Crystal & Case & Method & Remark & Result \\
\hline
the reaction N2H4* → 2 NH2* on Ru(10-15) precovered with 1.2 chd per nm² & 1.69 nm² cell, chd: 1,3-cyclohexadiene & optB88-vdW//rev-vdW-DF2 & the same calculation in rev-vdW-DF2 missed its lab check on clean surfaces' barriers; any barrier to entering the layer is left out & transition-state energy relative to the gas-phase reactant -1.42 eV \\
the reaction Ir(CH2CHCH2)(CO)3* → Ir(CO)3* + CH2CHCH2* on Ir(211) precovered with 2.2 CH2CHCH2 per nm² & 1.82 nm² cell & r²SCAN+rVV10//rev-vdW-DF2 & the same calculation in rev-vdW-DF2 missed its lab check on clean surfaces' barriers; only an estimate, as no saddle converged & transition-state energy relative to the gas-phase reactant -3.47 eV; ΔE$_a$,app (covered − clean), with gas-phase reference states 0.92 eV \\
reaction Rh(acac)(cod)* → Rh(cod)* + acac* on Rh(211) precovered with 11.2 B per nm² & 1.78 nm² cell, acac: acetylacetonate, cod: 1,5-cyclooctadiene & RPBE//rev-vdW-DF2 & - & transition-state energy relative to the gas-phase reactant 0.37 eV \\
dissociation of adsorbed H$_2$O into adsorbed OH and H on Mo(321) with 2.4 preadsorbed Cp ligands per nm² & 1.67 nm² cell & RPBE//rev-vdW-DF2 & the layer has a lower arrangement that the search missed; any barrier to entering the layer is left out & transition-state energy relative to the gas-phase reactant 0.40 eV \\
reaction AlH3(N(CH3)3)* → AlH2(N(CH3)3)* + H* on Al-terminated RuAl(100) precovered with 5.6 Cl per nm² & 1.07 nm² cell & optB88-vdW//rev-vdW-DF2 & the same calculation in rev-vdW-DF2 missed its lab check on clean surfaces' barriers; the search may have missed a lower arrangement of the layer; any barrier to entering the layer is left out & transition-state energy relative to the gas-phase reactant -2.56 eV \\
reaction CO* → C* + O* on Ni/Si-terminated NiSi(111) precovered with 8.6 CO per nm² & 1.16 nm² cell & rev-vdW-DF2 & this method missed its lab check on clean surfaces' barriers; the barrier may be far too high, as the path may not begin at the reactant's lowest pose; the surface itself rearranges; the layer rearranges into a higher form than its reference, and a lower one may exist & transition-state energy relative to the gas-phase reactant 0.96 eV; ΔE$_a$,app (covered − clean), with gas-phase reference states 1.02 eV \\